Simulation summary

Crystal, System, Theory, Remark, Result
"Ga adatom on free-standing 1H-MoS2 monolayer with a MoS_3 vacancy cut from the upper face, one Mo removed with three of its S neighbours", where it lands from above, r2SCAN+rVV10, this method missed its lab check, height above the sheet's mid-plane 2.62 Å
isolated Co atom on free-standing monolayer octahedral (1T) PtSe2 with one Pt site vacant, at the transition state for passing through, r2SCAN+rVV10, -, height above the sheet's mid-plane 2.67 Å; Bader charge of Co 0.55 e; shortest Co-Se distance 2.25 Å; deformation energy of the sheet 0.20 eV
Ta single atom + V_S(top) in free-standing 1T-ZrS2 monolayer, at the transition state for passing through, r2SCAN+rVV10, -, height above the sheet's mid-plane 1.02 Å; Bader charge of Ta 1.23 e; Hirshfeld moment of Ta 0.42 μB; net spin moment 1 μB; shortest Ta-S distance 2.39 Å; shortest Ta-Zr distance 2.86 Å
one Co atom on free-standing monolayer 1H-MoTe2 with one Te vacancy in the upper face, where it lands from below, r2SCAN+rVV10, this method missed its lab check, height above the sheet's mid-plane -3.40 Å
one Mn atom on free-standing monolayer 1H-MoSe2 with a vacancy of one Mo and three of its Se neighbours (cut from the upper face), where it lands from above, r2SCAN+rVV10, this method missed its lab check, height above the sheet's mid-plane -0.11 Å
one Na atom on free-standing monolayer 1H-MoSe2 with one Se vacancy in the upper face, where it lands from below, r2SCAN+rVV10, this method missed its lab check, height above the sheet's mid-plane -3.73 Å
one Au atom on free-standing monolayer 1T-PtSe2 with one Pt vacancy, where it lands from below, r2SCAN+rVV10, this method missed its lab check, height above the sheet's mid-plane -1.54 Å
one Mo atom on free-standing monolayer 1H-MoSe2 with a vacancy of one Mo and three of its Se neighbours (cut from the upper face), where it lands from below, r2SCAN+rVV10, this method missed its lab check, height above the sheet's mid-plane -0.13 Å
lone nickel atom on a free-standing one-layer GaS membrane with one missing S atom in the top face, where it lands from below, r2SCAN+rVV10, this method missed its lab check, height above the sheet's mid-plane -2.20 Å
single Al atom on freestanding 1H-MoS2 monolayer with two adjacent S vacancies in the top S layer, at the transition state for passing through, r2SCAN+rVV10, -, height above the sheet's mid-plane -0.51 Å; Bader charge of Al 1.88 e; Hirshfeld moment of Al 0.04 μB; net spin moment 1 μB; shortest Al-S distance 2.12 Å; shortest Al-Mo distance 2.37 Å
one Pt atom on free-standing monolayer 1T-PtSe2 with one Pt vacancy, where it lands from below, r2SCAN+rVV10, this method missed its lab check, height above the sheet's mid-plane -1.43 Å
single Mn atom on unsupported 1H-phase MoTe2 monolayer with one substitutional O at an upper-face Te site, at its deepest site, r2SCAN+rVV10, -, height above the sheet's mid-plane 1.22 Å; Bader charge of Mn 0.78 e; Hirshfeld moment of Mn 3.29 μB; net spin moment 3 μB; shortest Mn-O distance 1.81 Å; shortest Mn-Mo distance 2.39 Å
one Re atom on freestanding single-layer h-BN with an isolated N monovacancy, at the transition state for passing through, r2SCAN+rVV10, -, height above the sheet's mid-plane 0.87 Å; Bader charge of Re 0.34 e; Hirshfeld moment of Re 1.09 μB; net spin moment 2 μB; shortest Re-B distance 1.93 Å; shortest Re-N distance 1.94 Å
single Fe atom on freestanding h-BN monolayer with a 21.8° tilt grain boundary of pentagon-heptagon (5-7) pairs containing N-N bonds, where it lands from above, r2SCAN+rVV10, this method missed its lab check, height above the sheet's mid-plane 2.14 Å
In single atom + V_Se(top) in free-standing 1T-HfSe2 monolayer, where it lands from above, r2SCAN+rVV10, this method missed its lab check, height above the sheet's mid-plane 2.40 Å
lone titanium atom on a free-standing one-layer 1H-MoS2 membrane with one missing S atom in the top face, where it lands from above, r2SCAN+rVV10, this method missed its lab check, height above the sheet's mid-plane 1.87 Å
lone antimony atom on a free-standing one-layer 1H-WSe2 membrane with one missing Se atom in the top face, where it lands from below, r2SCAN+rVV10, this method missed its lab check, height above the sheet's mid-plane -4.85 Å
lone rhodium atom on a free-standing one-layer 1H-MoTe2 membrane with one missing Te atom in the top face, at the transition state for passing through, r2SCAN+rVV10, -, height above the sheet's mid-plane -2.34 Å; Bader charge of Rh -0.40 e; Hirshfeld moment of Rh 0.17 μB; net spin moment 1 μB; shortest Rh-Te distance 2.45 Å; shortest Rh-Mo distance 2.49 Å
isolated Se atom on suspended monolayer h-BN with one N monovacancy, "the relaxed defect's two sides differ, and one is called the upper, at the transition state for passing through", r2SCAN+rVV10, -, height above the sheet's mid-plane 0.06 Å; Bader charge of Se -1.25 e; magnetic moment in the PAW sphere of Se 0.01 μB; shortest distance from the guest Se to the sheet's B 1.82 Å; largest displacement of an atom of the sheet 1.74 Å; deformation energy of the sheet 3.61 eV
"single Ag adatom on suspended single-layer 1H-MoS2 containing one S vacancy in its upper face, at 4% biaxial tension", where it lands from above, r2SCAN+rVV10, this method missed its lab check, height above the sheet's mid-plane 1.94 Å
single Ru atom on freestanding 1H-WS2 monolayer with two adjacent S vacancies in the top S layer, where it lands from below, r2SCAN+rVV10, this method missed its lab check, height above the sheet's mid-plane -2.75 Å
single Pt atom on unsupported 1H-phase MoSe2 monolayer with one substitutional O at an upper-face Se site, where it lands from below, r2SCAN+rVV10, this method missed its lab check, height above the sheet's mid-plane -2.80 Å
"Al adatom on free-standing 1H-MoSe2 monolayer with a MoSe_3 vacancy cut from the upper face, one Mo removed with three of its Se neighbours", at the transition state for passing through, r2SCAN+rVV10, -, height above the sheet's mid-plane -1.07 Å; Bader charge of Al 1.66 e; Hirshfeld moment of Al 0.05 μB; net spin moment 1 μB; shortest Al-Se distance 2.40 Å; shortest Al-Mo distance 2.68 Å
"In adatom on free-standing 1H-WSe2 monolayer with a WSe_3 vacancy cut from the upper face, one W removed with three of its Se neighbours", where it lands from below, r2SCAN+rVV10, this method missed its lab check, height above the sheet's mid-plane -2.92 Å
isolated Ir atom on free-standing monolayer octahedral (1T) PtSe2 with one Pt site vacant, where it lands from below, r2SCAN+rVV10, this method missed its lab check, height above the sheet's mid-plane 0.18 Å
one Ti atom on free-standing monolayer 1H-WSe2 with two neighbouring Se vacancies in the upper face, where it lands from above, r2SCAN+rVV10, this method missed its lab check, height above the sheet's mid-plane 1.85 Å
"one Pd atom on free-standing monolayer 1H-MoS2 with one S vacancy in the upper face, at 4% biaxial tension", where it lands from above, r2SCAN+rVV10, this method missed its lab check, height above the sheet's mid-plane 1.75 Å
isolated Cu atom on free-standing monolayer octahedral (1T) PtSe2 with one Pt site vacant, where it lands from below, r2SCAN+rVV10, this method missed its lab check, height above the sheet's mid-plane -1.24 Å
single Ni atom on freestanding 1H-WSe2 monolayer with two adjacent Se vacancies in the top Se layer, at the transition state for passing through, r2SCAN+rVV10, -, height above the sheet's mid-plane -0.52 Å; Bader charge of Ni -0.03 e; Hirshfeld moment of Ni 0.22 μB; net spin moment 0 μB; shortest Ni-Se distance 2.24 Å; shortest Ni-W distance 2.31 Å
one Ti adatom on free-standing monolayer h-BN with a Stone-Wales defect, where it lands from above, r2SCAN+rVV10, this method missed its lab check; the atom heals the defect, height above the sheet's mid-plane 1.70 Å
one Mo atom on free-standing monolayer 1H-MoS2 with a vacancy of one Mo and three of its S neighbours (cut from the upper face), where it lands from above, r2SCAN+rVV10, this method missed its lab check, height above the sheet's mid-plane 0.24 Å
Ru single atom + V_S(top) in free-standing 1T-SnS2 monolayer, at its deepest site, r2SCAN+rVV10, -, height above the sheet's mid-plane -0.08 Å; Bader charge of Ru 0.53 e; Hirshfeld moment of Ru 0.00 μB; net spin moment 0 μB; shortest Ru-S distance 2.30 Å; shortest Ru-Sn distance 2.69 Å